hydroxylated rutile SnO₂(110) with terminal OH groups at 4.7 per nm² and bridging OH groups at 4.7 per nm², surface Sn atom (bonded to 5 O, and to O of the adsorbate; 1.9 Å below the adsorbate-free surface's top heavy atom) beside the adsorbed product of the step OH* + AcOH → OAc* + H2O, 0.78 nm⁻² coverage
functional: HSE06 ΔSCF on r²SCAN+rVV10 geometries
remark: its lab check passed, but had no case like this; the product may have lower forms
Sn 3d5/2 relative binding energy (substrate line set to zero): 0.24 eV